Simulation summary

r2SCAN+U gives Yb2Cu(SO4)2(TeO3)2 [No. 2] an electrons per atom (filled shells, Yb 5d) of 1.2, a band centre from the valence band top (filled shells, Yb 5d) of -3.82 eV, an electrons per atom (filled shells, Yb 4f) of 13, a band centre from the valence band top (filled shells, Yb 4f) of -1.44 eV, an electrons per atom (filled shells, Cu 3d) of 9.2 and a band centre from the valence band top (filled shells, Cu 3d) of -3.02 eV. r2SCAN+rVV10 predicts that RbKZn2BiAs [No. 156] has an electrons per atom (filled shells, Bi 6s) of 1.8, a band centre from the Fermi level (filled shells, Bi 6s) of -11.05 eV, an electrons per atom (filled shells, Bi 6p) of 4.6, a band centre from the Fermi level (filled shells, Bi 6p) of -2.23 eV, an electrons per atom (filled shells, As 4s) of 1.8 and a band centre from the Fermi level (filled shells, As 4s) of -10.79 eV.